## trigonal tellurium (space group P3₁21, no. 152), biaxial ε∥ = +2%, (0001) plane
PBE+D3(BJ) results
lattice constant a: 4.388 Å
lattice constant c: 5.859 Å
density: 6.508 g/cm³
strain normal to the (0001) plane: -1.556 %
lab value: unstrained Te (A8, hexagonal, P3121): a = 4.457, c = 5.927 Å (298 K); unstrained Te (hexagonal chains, P3121): density 6.25 g/cm³ (298 K)

## ordered AlP₀.₅As₀.₅ (space group R3m, no. 160), biaxial ε∥ = +1.5%, (112̄0) plane
DFT (PBEsol) results
lattice constant a: 3.977 Å
lattice constant c: 19.61 Å
density: 3.002 g/cm³
mean distance to the nearest neighbour: 2.409 Å
shortest distance from As to its first shell of neighbours: 2.443 Å
longest distance from As to its first shell of neighbours: 2.483 Å

## ScInGa₂O₆ (space group R3, no. 146), under 6 GPa pressure
DFT (PBEsol) results
lattice constant a: 5.181 Å
lattice constant c: 13.56 Å
density: 6.245 g/cm³
mean distance to the nearest neighbour: 1.953 Å
shortest distance from O to its first shell of neighbours: 1.923 Å
longest distance from O to its first shell of neighbours: 2.243 Å

## γ-TiCu (space group P4/nmm)
DFT (PBEsol) results
lattice constant a: 3.077 Å
lattice constant c: 5.843 Å
density: 6.690 g/cm³
mean distance to the nearest neighbour: 2.566 Å
shortest distance from Cu to its first shell of neighbours: 2.525 Å
longest distance from Cu to its first shell of neighbours: 2.716 Å
lab value: a = 3.11 Å (TiCu type (B11), Ti-rich side); TiCu (amorphous): density 6.25 g/cm³